{"compound": "amorphous In-Ga oxide (In:Ga = 1:2)", "system": "O atom (bonded to 1 In and 2 Ga; 3.48 Å from the defect) at an O vacancy (charge +2; the missing O was bonded to 2 In and 1 Ga; nearest metals In at 1.6 Å, Ga at 2.6 Å, In at 2.6 Å, Ga at 3.1 Å and Ga at 3.6 Å)", "method": "r2SCAN", "remark": "such values missed their lab check; a learned potential made the glass; includes a lasting rearrangement of the glass", "quadrupole coupling C_Q of ¹⁷O [MHz]": 5.30, "field-gradient asymmetry η": 0.23}
{"compound": "amorphous In-Ga-Zn-O (In:Ga:Zn = 1:4:1)", "system": "O atom (bonded to 2 Ga and 1 Zn; 2.65 Å from the defect) at an O vacancy holding one H (charge -1; as H on metal; the missing O was bonded to 1 In, 2 Ga and 1 Zn; nearest metals Ga at 1.7 Å, Zn at 2.1 Å, In at 2.3 Å, Ga at 2.6 Å and Ga at 3.4 Å)", "method": "HSE06 on r2SCAN geometries", "remark": "such values missed their lab check; a learned potential made the glass; metals trap two of the electrons, and in HSE06 such forms are almost never as stable as charge +1; includes a lasting rearrangement of the glass", "quadrupole coupling C_Q of ¹⁷O [MHz]": 5.03}
{"compound": "amorphous In-Ga-O with In:Ga = 2:1", "system": "O atom (bonded to 3 Ga; 2.92 Å from the defect) at an O vacancy holding one H (charge -1; as H on metal; the missing O was bonded to 2 In and 2 Ga; nearest metals In at 1.9 Å, Ga at 1.9 Å, Ga at 2.1 Å, In at 2.6 Å and Ga at 3.5 Å)", "method": "r2SCAN", "remark": "such values missed their lab check; a learned potential made the glass; metals trap two of the electrons, and in HSE06 such forms are almost never as stable as charge +1", "quadrupole coupling C_Q of ¹⁷O [MHz]": 7.04, "field-gradient asymmetry η": 0.38}
{"compound": "amorphous In-Ga-Zn oxide (In:Ga:Zn = 3:2:1)", "system": "O atom (bonded to 2 In and 1 Ga; 3.55 Å from the defect) at an O vacancy (charge 0; the missing O was bonded to 2 In, 1 Ga and 1 Zn; nearest metals Ga at 1.5 Å, In at 2.1 Å, In at 2.6 Å, Zn at 2.9 Å and Zn at 3.0 Å)", "method": "r2SCAN", "remark": "such values missed their lab check; a learned potential made the glass", "quadrupole coupling C_Q of ¹⁷O [MHz]": 4.35, "field-gradient asymmetry η": 0.76}
{"compound": "amorphous Ga-Zn-O with Ga:Zn = 5:1", "system": "O atom (bonded to 3 Ga at 1.82 to 1.90 Å), quenched sample no. 6, free of defects", "method": "r2SCAN", "remark": "such values missed their lab check; a learned potential made the glass", "quadrupole coupling C_Q of ¹⁷O [MHz]": 5.08, "field-gradient asymmetry η": 0.44}
{"compound": "amorphous In-Ga-Zn-O (In:Ga:Zn = 2:3:1)", "system": "O atom (bonded to 2 In and 2 Ga; 3.32 Å from the defect) at interstitial H (charge +1; as a hydroxyl; nearest metals Ga at 2.6 Å, In at 2.7 Å, In at 2.7 Å, Zn at 3.2 Å and Ga at 3.2 Å)", "method": "LAK on r2SCAN geometries", "remark": "such values missed their lab check; a learned potential made the glass; includes a lasting rearrangement of the glass", "quadrupole coupling C_Q of ¹⁷O [MHz]": 2.87}
{"compound": "amorphous In-Ga-O with In:Ga = 1:5", "system": "O atom (bonded to 2 In and 2 Ga; 4.00 Å from the defect) at an O vacancy holding one H (charge -1; as H on metal; the missing O was bonded to 4 Ga; nearest metals Ga at 1.4 Å, Ga at 1.8 Å, Ga at 2.3 Å, Ga at 2.5 Å and Ga at 3.3 Å)", "method": "r2SCAN", "remark": "such values missed their lab check; a learned potential made the glass; it may ionize in a larger cell; metals trap two of the electrons, and in HSE06 such forms are almost never as stable as charge +1", "quadrupole coupling C_Q of ¹⁷O [MHz]": -1.57, "field-gradient asymmetry η": 0.70}
{"compound": "amorphous Ga-Zn-O with Ga:Zn = 1:1", "system": "O atom (neighbours Ga at 1.83 Å (which has 4 O), Ga at 1.84 Å (4 O), Ga at 1.93 Å (4 O); 3.35 Å from the defect) at an O vacancy holding one H (charge +1; as H on metal; the missing O was bonded to 1 Ga and 2 Zn; nearest metals Zn at 1.7 Å, Zn at 2.0 Å, Ga at 2.9 Å, Ga at 3.0 Å and Ga at 3.4 Å)", "method": "HSE06 on r2SCAN geometries", "remark": "such values missed their lab check; a learned potential made the glass", "quadrupole coupling C_Q of ¹⁷O [MHz]": 4.45, "field-gradient asymmetry η": 0.18}
{"compound": "amorphous InGaZnO4 cooled from the melt at 3 K/ps", "system": "O atom (bonded to 1 In, 1 Ga and 2 Zn; 3.80 Å from the defect) at an O vacancy (charge +2; the missing O was bonded to 2 In and 1 Ga; nearest metals Ga at 2.3 Å, In at 2.5 Å, Zn at 2.6 Å, In at 2.9 Å and Zn at 3.2 Å)", "method": "LAK on r2SCAN geometries", "remark": "such values missed their lab check; a learned potential made the glass; includes a lasting rearrangement of the glass", "quadrupole coupling C_Q of ¹⁷O [MHz]": -3.02}
{"compound": "amorphous Ga-Zn oxide (Ga:Zn = 2:1)", "system": "O atom (bonded to 2 Ga and 1 Zn; 3.13 Å from the defect) at an O vacancy (charge 0; the missing O was bonded to 2 Ga and 1 Zn; nearest metals Ga at 1.7 Å, Zn at 1.7 Å, Ga at 2.4 Å, Ga at 3.2 Å and Ga at 3.5 Å)", "method": "r2SCAN", "remark": "such values missed their lab check; a learned potential made the glass", "quadrupole coupling C_Q of ¹⁷O [MHz]": 5.09, "field-gradient asymmetry η": 0.78}
{"compound": "amorphous In-Zn-O with In:Zn = 1:5", "system": "O atom (bonded to 1 In and 3 Zn; 2.98 Å from the defect) at interstitial H (charge +1; as a hydroxyl; nearest metals Zn at 2.4 Å, Zn at 2.4 Å, Zn at 2.5 Å, Zn at 2.6 Å and Zn at 2.7 Å)", "method": "r2SCAN", "remark": "such values missed their lab check; a learned potential made the glass; includes a lasting rearrangement of the glass", "quadrupole coupling C_Q of ¹⁷O [MHz]": 2.47, "field-gradient asymmetry η": 0.86}